[r2SCAN+rVV10] CoTeO₃ (001) surface (#62), 7.9 Å film (remark: not the ground state; doubtful: it includes the strain energy of another functional's geometry): E_surf = 0.9 J m-2
[PBEsol] Zr₅MoRh₄ (110) surface (#123), 7.0 Å film: E_surf = 1.9 J m-2
[HSE06] CaAgGe2 (Pnma), (110) surface, 9.2 Å film (remark: doubtful: it includes the strain energy of another functional's geometry): E_surf = 0.8 J m-2
[MACE-MPA-0 (machine-learned potential)] VCo₃ (0001) surface (#194), 18.0 Å film: E_surf = 2.3 J m-2
[PBEsol] InI₂ (001) surface (#52), 5.5 Å film: E_surf = 0.0 J m-2
[r2SCAN] Ca₃N₂ (100) surface (#12), 19.4 Å film: E_surf = 0.9 J m-2
[EAM (force field)] TaNi₅ (100) surface (#65), 3.6 Å film: E_surf = 2.1 J m-2
[SevenNet-0 (machine-learned potential)] ErCuAl (10-10) surface (#189), 6.0 Å film: E_surf = 1.2 J m-2
[HSE12s] MgY₂Se₃ (100) surface (#139), 7.9 Å film (remark: doubtful: it includes the strain energy of another functional's geometry): E_surf = 0.9 J m-2
[r2SCAN+rVV10] MoRuNi (010) surface (#11), 8.4 Å film (remark: doubtful: it includes the strain energy of another functional's geometry): E_surf = 3.0 J m-2
[HISS] Ti₂InN (10-10) surface (#194), 5.3 Å film (remark: doubtful: it includes the strain energy of another functional's geometry): E_surf = 2.2 J m-2
[r2SCAN] arsenopyrite-type FeAsTe (100) surface, 11.2 Å film: E_surf = 0.8 J m-2
[rVV10] Hf4C3 (R-3m), (11-20) surface, 8.2 Å film (remark: doubtful: it includes the strain energy of another functional's geometry): E_surf = 3.1 J m-2
[r2SCAN+SOC] Y3C2 (R-3m), (11-20) surface, 9.0 Å film: E_surf = 1.6 J m-2
[EAM (force field)] Ti₅Co₆Ni (001) surface (#71), 11.8 Å film: E_surf = 1.7 J m-2
[LDA] ZrO2 (Pca21), (110) surface, 10.9 Å film (remark: doubtful: it includes the strain energy of another functional's geometry): E_surf = 1.7 J m-2 [experiment: ZrO2 (amorphous): mean surface energy = 0.7 J/m² (surface enthalpy, derived from experimental data)]